According to optB88-vdW//r²SCAN+rVV10, the reaction [C4H9S]* + Y(MeCp)3 → MeCp* + [C4H9S]Y(MeCp)2 (Y(MeCp)3 = tris(methylcyclopentadienyl)yttrium) at a full inhibitor layer of butanethiol (bound by BuSH + OH* → C4H9S* + H2O; 3.3 per nm²) on a-HfO₂ slab with 6.7 surface OH per nm² (1.19 nm² cell) (remark: not checked against measurements; in the adsorbed product the ligand only bridges to the surface; one patch of a glass that a learned potential made) has an E(adsorbed products) − E(separated reactants) of -0.50 eV.
At the HSE06-D3(BJ)//r²SCAN+rVV10 level, the reaction Si-H* + MoOCl4 → Si-(MoOCl4·H)* on dimerized (100) face of Si₀.₅Ge₀.₅ (2×1 reconstruction, every dimer atom singly H-terminated) (1.22 nm² cell) (remark: not checked against measurements; one random arrangement of the alloy) shows an E(adsorbed products) − E(separated reactants) of -0.79 eV.
According to r²SCAN+rVV10, the reaction N-H* + Hf(NEtMe)4 → N-Hf(NEtMe)3* + HNEtMe (Hf(NEtMe)4 = tetrakis(ethylmethylamido)hafnium) on non-crystalline Si₃N₄ with areal densities of 4.3 F and 4.3 NH per square nanometre (1.16 nm² cell) (remark: not checked against measurements; its edge-sharing tetrahedra may be unusually reactive; one patch of a glass that a learned potential made; the slab has a lower form) has an E(adsorbed products) − E(separated reactants) of -1.59 eV, a reaction energy to the fully separated products, referenced to the separated reactants of -1.00 eV and a ΔE_des (gaseous product) of 0.59 eV.
At the r²SCAN+rVV10 level, the reaction Ta(NtBu)(NMe2)3 → Ta(NtBu)(NMe2)2* + NMe2* (Ta(NtBu)(NMe2)3 = (tert-butylimido)tris(dimethylamido)tantalum) at a full inhibitor layer of (dimethylamino)trimethylsilane (bound by SiMe3(NMe2) → SiC5H14N* + ½ H2; 2.0 per nm²) on clean (110) surface of molybdenum (1.54 nm² cell) (remark: not checked against measurements; the inhibitors move aside, over an unknown barrier) shows an E(adsorbed products) − E(separated reactants) of 1.24 eV.
According to rev-vdW-DF2//r²SCAN+rVV10, the reaction Ru(tmm)(CO)3 → Ru(tmm)(CO)2* + CO* (Ru(tmm)(CO)3 = tricarbonyl(trimethylenemethane)ruthenium) at a full inhibitor layer of 1-octanethiol (bound by OctSH → C8H17S* + ½ H2; 5.6 per nm²), less one molecule per cell, on bare TiN(100) (1.78 nm² cell) (remark: not checked against measurements; the reference layer relaxed to a lower form) has an E(adsorbed products) − E(separated reactants) of 1.79 eV.
At the r²SCAN+rVV10 level, the reaction Ru(cymene)(chd·H)* + H2 → RuH(cymene)(chd·H)* + H* (with that H on an atom that held the fragment, and then RuC16H24 leaves to the gas) on a-TiO₂ (4.1 OH nm⁻²) bearing O-Ru(cymene)(chd·H)* from O-H* + Ru(cymene)(chd) → O-Ru(cymene)(chd·H)* (1.46 nm² cell) (remark: not checked against measurements; one patch of a glass that a learned potential made) shows an E(adsorbed products) − E(separated reactants) of 0.05 eV, a reaction energy to the fully separated products, referenced to the separated reactants of 1.52 eV and a ΔE_des (gaseous product) of 1.48 eV.
According to HSE06-D3(BJ)//r²SCAN+rVV10, the reaction Ru(CO)3(tmm·H)* + H2 → RuH(CO)3(tmm·H)* + H* (with that H on an atom that held the fragment) on amorphous MoO3 with 4.1 OH per nm² (a model of molybdenum's native oxide), carrying the product of O-H* + Ru(tmm)(CO)3 → O-Ru(CO)3(tmm·H)* (1.46 nm² cell) (remark: not checked against measurements; its electronic state is in doubt; one patch of a glass that a learned potential made; the path was followed in a higher electronic state) has an E(adsorbed products) − E(separated reactants) of 0.39 eV.
At the rev-vdW-DF2//r²SCAN+rVV10 level, the reaction Ru(acac)3 → Ru(acac)2* + acac* (Ru(acac)3 = tris(acetylacetonato)ruthenium) on clean (111) surface of copper (1.48 nm² cell) (remark: not checked against measurements) shows an E(adsorbed products) − E(separated reactants) of -0.77 eV.
According to r²SCAN+rVV10, the reaction Ru(EtCp)* + H2 → RuH* + EtCpH on AlN(0001), with NH2 on three in four of the top Al atoms and NH3 on the rest, carrying the product of N-H* + Ru(EtCp)(NC4H4) → N-Ru(EtCp)* + pyrrole (1.00 nm² cell) (remark: not checked against measurements; the polar slab has an unscreened field; the precursor's own reaction is doubtful) has an E(adsorbed products) − E(separated reactants) of 0.98 eV, a reaction energy to the fully separated products, referenced to the separated reactants of 3.27 eV and a ΔE_des (gaseous product) of 2.30 eV.
At the HSE06-D3(BJ)//r²SCAN+rVV10 level, the reaction O-H* + SiH(NMe2)3 → O-SiH(NMe2)2* + HNMe2 (SiH(NMe2)3 = tris(dimethylamino)silane) on methylated amorphous SiO₂ with 2.8 Si-CH₃/nm² and 1.4 OH/nm² (model of SiOCH) (1.45 nm² cell) (remark: not checked against measurements; one patch of a glass that a learned potential made; the slab may have a lower form) shows an E(adsorbed products) − E(separated reactants) of -1.49 eV and a ΔE_des (gaseous product) of 0.37 eV.
According to optB88-vdW//r²SCAN+rVV10, the reaction Al(iBu)3 → Al(iBu)2* + iBu* (Al(iBu)3 = triisobutylaluminium) at a full inhibitor layer of aniline (bound by aniline → C6H6N* + ½ H2; 1.9 per nm²), less one molecule per cell, on clean (0001) surface of ruthenium (1.57 nm² cell) (remark: not checked against measurements) has an E(adsorbed products) − E(separated reactants) of -2.55 eV.
According to rev-vdW-DF2//r²SCAN+rVV10, the reaction Si-H* + Hf(MeCp)2Me(OMe) → Si-Hf(MeCp)2(OMe)* + CH4 (Hf(MeCp)2Me(OMe) = methoxo(methyl)bis(methylcyclopentadienyl)hafnium) on H/4H-SiC(0001) (one H on every first-layer Si) (0.98 nm² cell) (remark: not checked against measurements; on the hexagonally stacked one of this polytype's two terraces) has an E(adsorbed products) − E(separated reactants) of 0.09 eV, a reaction energy to the fully separated products, referenced to the separated reactants of 0.26 eV and a ΔE_des (gaseous product) of 0.17 eV.
At the optB88-vdW//r²SCAN+rVV10 level, the reaction Ge-H* + SiHCl3 → Ge-Cl* + SiH2Cl2 on Ge(100)-(2×1), with one H on each dimer atom (1.28 nm² cell) (remark: not checked against measurements) shows an E(adsorbed products) − E(separated reactants) of -0.29 eV, a reaction energy to the fully separated products, referenced to the separated reactants of 0.04 eV and a ΔE_des (gaseous product) of 0.33 eV.
At the optB88-vdW//r²SCAN+rVV10 level, the reaction O-H* + MoOCl4 → O-MoOCl3* + HCl on hydroxylated rutile SnO2(110), with 4.7 terminal OH and 4.7 bridging OH per nm² (1.29 nm² cell) (remark: not checked against measurements; other bonds change too; sensitive to the slab's thickness) shows an E(adsorbed products) − E(separated reactants) of -0.74 eV, a reaction energy to the fully separated products, referenced to the separated reactants of -0.23 eV and a ΔE_des (gaseous product) of 0.51 eV.
At the rev-vdW-DF2//r²SCAN+rVV10 level, the reaction WF6 → WF5* + F* at a full inhibitor layer of bis(dimethylamino)dimethylsilane (bound by SiMe2(NMe2)2 → SiC4H12N* + C2H6N*; 1.3 per nm²) on clean (110) surface of tungsten (1.48 nm² cell) (remark: not checked against measurements; other bonds change too; the inhibitors move aside, over an unknown barrier) shows an E(adsorbed products) − E(separated reactants) of -2.94 eV.
At the r²SCAN+rVV10 level, the reaction C2H5O* + H2O → EtOH + OH* at a full inhibitor layer of ethanol (bound by EtOH + OH* → C2H5O* + H2O; 3.4 per nm²) on native oxide of tungsten, modeled as amorphous WO₃ with 4.1 OH per nm² (1.46 nm² cell) (remark: this method missed its lab check on layers' densities and losses; one patch of a glass that a learned potential made) shows an E(adsorbed products) − E(separated reactants) of 0.16 eV, a reaction energy to the fully separated products, referenced to the separated reactants of 0.33 eV, a net reaction energy with reactants and products at infinite separation and the surface annealed of 0.12 eV and a ΔE_des (gaseous product) of 0.17 eV.
According to r²SCAN+rVV10, the reaction O-H* + SiMe2(C2H4CF3)(NMe2) → O-SiMe2(C2H4CF3)* + HNMe2 (SiMe2(C2H4CF3)(NMe2) = (dimethylamino)dimethyl(3,3,3-trifluoropropyl)silane) on amorphous Al2O3 with 7.2 OH per nm² (1.11 nm² cell) (remark: not checked against measurements; one patch of a glass that a learned potential made; the slab has a lower form) has an E(adsorbed products) − E(separated reactants) of -2.10 eV and a ΔE_des (gaseous product) of 0.82 eV.
At the r²SCAN+rVV10 level, the reaction Ru(chd)(C6H5)* + H2 → Ru(C6H5)(H2)* + chd (with the co-reactant's H-H bond parted) on Cu2O(100) with 5.6 bridging OH per nm² (a model of copper's native oxide), carrying the product of Ru(C6H6)(chd) → C12H13Ru* + H* (by C-H scission, and then H2O leaves to the gas, taking the surface's OH with it) (1.43 nm² cell) (remark: not checked against measurements; the precursor's own reaction is doubtful) shows an E(adsorbed products) − E(separated reactants) of 0.46 eV, a reaction energy to the fully separated products, referenced to the separated reactants of 1.22 eV and a ΔE_des (gaseous product) of 0.76 eV.
According to r²SCAN+rVV10, the reaction C5H4N* + H2O → pyridine + OH* at a full inhibitor layer of pyridine (bound by pyridine → C5H4N* + H*; 3.8 per nm²) on bare C54-phase TiSi₂(001) (1.57 nm² cell) (remark: this method missed its lab check on layers' densities and losses; other bonds change too; the slab has a lower form) has an E(adsorbed products) − E(separated reactants) of -1.58 eV, a reaction energy to the fully separated products, referenced to the separated reactants of -0.09 eV and a ΔE_des (gaseous product) of 1.49 eV.
At the HSE06-D3(BJ)//r²SCAN+rVV10 level, the reaction MoCl5 → MoCl4* + Cl* at a full inhibitor layer of (dimethylamino)trimethylsilane (bound by SiMe3(NMe2) + H* → SiC3H9* + C2H7N; 2.8 per nm²) on (0001) facet of wurtzite-type ZnO bearing 5.6 bridging hydroxyl (OH) groups per square nanometer (1.44 nm² cell) (remark: not checked against measurements; in the adsorbed product the ligand only bridges to the surface; the polar slab has an unscreened field) shows an E(adsorbed products) − E(separated reactants) of -0.68 eV.
According to r²SCAN+rVV10, the reaction [C4H9S]* + HfCl4 → Cl* + [C4H9S]HfCl3 at a full inhibitor layer of butanethiol (bound by BuSH + OH* → C4H9S* + H2O; 5.8 per nm²), less one molecule per cell, on hydroxylated (0001) face of hexagonal La₂O₃ at an areal OH density of 10.0 nm⁻² (1.20 nm² cell) (remark: not checked against measurements; other bonds change too; the slab has a lower form; the surface has many forms, and lower ones may exist) has a reaction energy to the fully separated products, referenced to the separated reactants of 0.37 eV.
According to optB88-vdW//r²SCAN+rVV10, the reaction C4H10O3P* + H2O → BuPO3H2 + OH* at a full inhibitor layer of butylphosphonic acid (bound by BuPO3H2 → PC4H10O3* + ½ H2; 5.2 per nm²) on bare cubic TaN(100), distorted (1.54 nm² cell) (remark: r2SCAN+rVV10 missed its lab check on layers' densities and losses; other bonds change too; the ideal slab's distortion is peculiar to this cell; the reference surface relaxed to a lower form) has an E(adsorbed products) − E(separated reactants) of 0.07 eV.
At the optB88-vdW//r²SCAN+rVV10 level, the reaction Si-H* + Mo(NtBu)2(NMe2)2 → Si-(Mo(NtBu)2(NMe2)2·H)* (Mo(NtBu)2(NMe2)2 = bis(tert-butylimido)bis(dimethylamido)molybdenum) on H-terminated Si(100)-(2×1), one H per surface dimer atom (2.36 nm² cell) (remark: not checked against measurements) shows an E(adsorbed products) − E(separated reactants) of -0.55 eV.